First-principles data

PBEsol gives Pd2Te2Y5 (space group Cmce) a mass per unit volume of 6.63 g/cm^3, a signed distance to the hull of all other phases (positive above) of 27 meV atom⁻¹ and a DOS(EF) of 0.96 per eV per atom. r2SCAN predicts that BeCo2Si (space group P4/mmm) has a mass per unit volume of 6.84 g/cm^3, a signed distance to the hull of all other phases (positive above) of 81 meV atom⁻¹, a cohesive energy per atom of 4.89 eV atom⁻¹ and a DOS(EF) of 0.28 per eV per atom.